DFT results

freestanding HfO2 membrane with (111) faces and 5 cation layers, derived from the cubic Fm-3m polymorph, in-plane lattice relaxed, with areas as cut, bare, held to its symmetry; one-shot HSE06 on r²SCAN+rVV10 orbitals and geometries (remark: this method missed its lab check; keeps its phase only while its symmetry is held; the k-mesh can miss a band edge); bulk-referenced ionization potential (average of the two surfaces) 7.97 eV